Calculated properties

rev-vdW-DF2 gives a neutral vacancy on the S sublattice (V_{S}) (site 1 of 3) in Ga4SeS3 in P3m1 (under -0.8% of biaxial strain in the (0001) plane, 32-atom cell, from the pure elements) a formation enthalpy of 3.0 eV.